DFT results

CaAg2 [#74], neutral Ag_Ca defect, 24-atom supercell; PBEsol; density of states N(E) averaged over approximately E_F ± 0.4 eV 0.384 states/eV per atom
Au3Ag7Sn [#156], neutral O_i defect, 33-atom supercell; PBEsol; density of states N(E) averaged over approximately E_F ± 0.4 eV 0.282 states/eV per atom
hexagonal palladium silicide, Mn_Si defect (site 1 of 2), Mn doping level: 16.7%; HISS; density of states N(E) averaged over approximately E_F ± 0.4 eV 0.232 states/eV per atom; spin polarization P close to the Fermi level 2.38 %; total spin moment per cell 4.942 Bohr magnetons; largest local magnetic moment (spin contribution) 4.512 Bohr magnetons
TiMo3S2Te6 [P3m1], neutral Mo-on-Te antisite (site 4 of 6), 36-atom cell; TM; density of states N(E) averaged over approximately E_F ± 0.4 eV 0.459 states/eV per atom
Sr2Pd3 [C2/c], Ta substituting for Sr, 1 in 12; r2SCAN; density of states N(E) averaged over approximately E_F ± 0.4 eV 0.401 states/eV per atom
Hf3Zr3TiN7 [#107]; optB88-vdW; density of states N(E) averaged over approximately E_F ± 0.4 eV 0.346 states/eV per atom
Co6PdNi [#156], Cu_Co defect (site 5 of 6), Cu doping level: 4.17%; PBEsol; density of states N(E) averaged over approximately E_F ± 0.4 eV 1.014 states/eV per atom; spin polarization P close to the Fermi level -59.34 %; total spin moment per cell 41.95 Bohr magnetons; largest local magnetic moment (spin contribution) 1.810 Bohr magnetons
Sc3Ti3FeBi2 [#189]; TPSS; density of states N(E) averaged over approximately E_F ± 0.4 eV 1.003 states/eV per atom; spin polarization P close to the Fermi level 5.54 %; largest local magnetic moment (spin contribution) 1.363 Bohr magnetons